Calculations on NiVO4 in Cm, no. 8 with r²SCAN+U yield a mean Bader charge (Ni) of 1.52 e, a mean Bader charge (V) of 2.37 e and a mean Bader charge (O) of -0.97 e.
Calculations on CsLu3Cu2Te6 in C2/m, no. 12 with r²SCAN+rVV10 yield a mean Bader charge (Cs) of 0.81 e, a mean Bader charge (Lu) of 1.78 e, a mean Bader charge (Cu) of 0.14 e and a mean Bader charge (Te) of -1.07 e.
With r²SCAN, we obtain for HfNbGe in I4/mmm, no. 139 a mean Bader charge (Hf) of 1.39 e, a mean Bader charge (Nb) of 0.38 e and a mean Bader charge (Ge) of -1.77 e.
With r²SCAN, we obtain for HoNiSi2 in Cmcm, no. 63 a mean Bader charge (Ho) of 1.60 e, a mean Bader charge (Ni) of -1.02 e and a mean Bader charge (Si) of -0.29 e.
Calculations on Pd4Zn2GaSn in P4/mmm, no. 123 with r²SCAN yield a mean Bader charge (Pd) of -0.54 e, a mean Bader charge (Zn) of 0.49 e, a mean Bader charge (Ga) of 0.58 e and a mean Bader charge (Sn) of 0.60 e.
Calculations on Hg3HfTe2F6 in P-3m1, no. 164 with r²SCAN+rVV10 yield a mean Bader charge (Hg) of 0.40 e, a mean Bader charge (Hf) of 2.90 e, a mean Bader charge (Te) of 0.30 e and a mean Bader charge (F) of -0.78 e.
Calculations on CaFeOSe in Cmc21 with r²SCAN yield a mean Bader charge (Ca) of 1.54 e, a mean Bader charge (Fe) of 1.14 e, a mean Bader charge (O) of -1.37 e and a mean Bader charge (Se) of -1.32 e.
Calculations on CuAu3Ge in P21/m, no. 11 with r²SCAN yield a mean Bader charge (Cu) of 0.36 e, a mean Bader charge (Au) of -0.27 e and a mean Bader charge (Ge) of 0.45 e.
With r²SCAN, we obtain for Ti3Cr3Si5 in C2/m, no. 12 a mean Bader charge (Ti) of 1.25 e, a mean Bader charge (Cr) of 0.40 e and a mean Bader charge (Si) of -0.99 e.
With r²SCAN+rVV10, we obtain for Tl2(SeH)I in P21/m a mean Bader charge (Tl) of 0.56 e, a mean Bader charge (H) of -0.10 e, a mean Bader charge (Se) of -0.43 e and a mean Bader charge (I) of -0.59 e.
Calculations on Ba4SbN in C2/c, no. 15 with r²SCAN+rVV10 yield a mean Bader charge (Ba) of 0.95 e, a mean Bader charge (Sb) of -1.93 e and a mean Bader charge (N) of -1.84 e.
Calculations on Ca2ZnGe3 in Pmm2, no. 25 with r²SCAN yield a mean Bader charge (Ca) of 1.39 e, a mean Bader charge (Zn) of -0.22 e and a mean Bader charge (Ge) of -0.85 e.
With r²SCAN+rVV10, we obtain for Rb2Li2ThTe4 in C2/m, no. 12 a mean Bader charge (Rb) of 0.79 e, a mean Bader charge (Li) of 0.87 e, a mean Bader charge (Th) of 2.06 e and a mean Bader charge (Te) of -1.35 e.
Calculations on KCoF4 in Cmcm, no. 63 with r²SCAN+U yield a mean Bader charge (K) of 0.91 e, a mean Bader charge (Co) of 2.01 e and a mean Bader charge (F) of -0.73 e.
Calculations on Y2Zn7Ga in P-4m2, no. 115 with r²SCAN yield a mean Bader charge (Y) of 1.70 e, a mean Bader charge (Zn) of -0.43 e and a mean Bader charge (Ga) of -0.35 e.
Calculations on C4H8Li2O8 in P-1, no. 2 with r²SCAN+rVV10 yield a mean Bader charge (Li) of 0.90 e, a mean Bader charge (H) of 0.50 e, a mean Bader charge (C) of 1.13 e and a mean Bader charge (O) of -1.29 e.